Computed values

r2SCAN predicts that Li2HgSe2 [I4/mmm, #139] has an energy of formation of -0.85 eV per atom.

HSE06 gives ZrAuAl [Amm2, #38] (remark: doubtful: the cells may differ in a second way, such as a distortion that only some of them made, so their differences needn't come from the stated change) a density of states within about 0.4 eV of the Fermi level of 0.461 states/eV per atom.

r2SCAN gives ZrAuCuAl [F-43m, #216] (keeping the ZrNiCuAl lattice) a lowest optical phonon at the zone centre (negative if imaginary) of 139.5 cm⁻¹.

r2SCAN gives LaYCu2 [P4/mmm] a resistivity times mean free path, ρλ (along c) of 14.64 10⁻¹⁶ Ω m².

PBEsol gives CuCdAlS3 [Cm, #8] (remark: doubtful) a mean electronic relative permittivity of 7.116, a mean lattice thermal conductivity at 300 K of 6.947 W/(m K), a mean lattice thermal conductivity at 300 K with a single isotope of each element of 7.045 W/(m K) and a long-wavelength refractive index (mean over directions) of 2.667.

HSE06 gives Ti2NiAg [Fm-3m] (remark: doubtful: it includes the strain energy of another functional's geometry) an energy of formation of 0.13 eV per atom.

PBEsol predicts that Ta2NbAsSb2 [Amm2, #38] has a density of states within about 0.2 eV of the Fermi level of 0.196 states/eV per atom, a shear modulus (Hill average) of 87.04 GPa, a Young's modulus (Hill average) of 219.2 GPa, a Poisson's ratio (Hill average) of 0.259, a longitudinal speed of sound in a polycrystal of 4.930 km/s and a transverse speed of sound in a polycrystal of 2.810 km/s.

PET-OMat-S (machine-learned potential) predicts that LiYAl4 [P-3m1] has a volume of 19.4 Å³ per atom.